Computed values

## TaMoRh₂ [P4/mmm], (2+2) SL
PBEsol results
atomic volume: 14.8 Å3/atom

## Cs₂AuCuTeSe [Cm], (1+1) SL
r2SCAN+D4 results
atomic volume: 40.3 Å3/atom

## NaSbSe₂ [R-3m]
r2SCAN results
atomic volume: 25.8 Å3/atom

## IrCo₄ [C2/m]
PBEsol results
atomic volume: 11.2 Å3/atom

## Hf2Ru2SiGe [P-6m2], 1 + 1 superlattice
r2SCAN results
atomic volume: 16.2 Å3/atom

## Nb₅Cr [Cmmm]
PBEsol results
atomic volume: 16.5 Å3/atom

## RhAuCd2In2 [P4mm], 1 + 1 superlattice
r2SCAN results
atomic volume: 22.2 Å3/atom

## BeHgSiGeAs₄ [P2], (2+2) SL
MACE-MPA-0 (machine-learned potential) results
atomic volume: 22.7 Å3/atom

## MoPt2-type WPt₂
r2SCAN results
atomic volume: 15.2 Å3/atom

## Zn₄S₂TeSe [I-4], (1+1) SL
r2SCAN results
atomic volume: 22.4 Å3/atom

## LiPdCu₆ [P4/nmm], (2+2) SL
r2SCAN results
atomic volume: 12.0 Å3/atom

## Hf₄RuRh₃ [Amm2]
r2SCAN results
atomic volume: 17.4 Å3/atom